Crystal; System; Theory; Remark; Result
TiN(111), with a full layer of F in the places of the next N; reaction F* + HfCp(NMe2)3 → NMe2* + Hf(C5H5)F(NMe2)2 (HfCp(NMe2)3 = (cyclopentadienyl)tris(dimethylamido)hafnium), 0.93 nm² cell; rev-vdW-DF2//r2SCAN+rVV10; "r2SCAN+rVV10 missed its lab check on barriers; a lower path may exist; a structure isn't fully relaxed; crowded by its periodic images"; "activation barrier (from the adsorbed state) 2.62 eV; transition-state energy (relative to the separated reactants) 2.04 eV"
pristine Ru(10-10); "reaction Ru(EtCp)2 → C14H17Ru* + H* (by C-H scission; Ru(EtCp)2 = bis(ethylcyclopentadienyl)ruthenium) at a full inhibitor layer of (dimethylamino)trimethylsilane (bound by SiMe3(NMe2) → SiC5H14N* + ½ H2; 2.2 per nm²), A = 0.92 nm² per cell"; r2SCAN+rVV10; "not checked against measurements; its electronic state is in doubt; r2SCAN+rVV10's magnetism here may be an artefact"; activation barrier (from the adsorbed state) 0.81 eV
hydroxylated monoclinic ZrO2(-111), with 4.5 bridging OH per nm², carrying the product of Ru(chd)(CO)3 → Ru(chd)(CO)2* + CO; reaction Ru(chd)(CO)2* + H2 → RuH(CO)2(chd·H)*, A = 1.33 nm² per cell; rev-vdW-DF2//r2SCAN+rVV10; "not checked against measurements; other bonds change too; the adsorbed and transition states count from slightly different forms of the surface; the reference surface relaxed to a lower form; the saddle may be that of another motion"; activation barrier (from the adsorbed state) 0.83 eV
bare Cu(111); "reaction Rh(acac)3 → C15H20O6Rh* + H* (by C-H scission; Rh(acac)3 = tris(acetylacetonato)rhodium), 1.48 nm² cell"; optB88-vdW//r2SCAN+rVV10; "r2SCAN+rVV10 missed its lab check on barriers; a lower, reacted state exists"; activation barrier (from the adsorbed state) 1.02 eV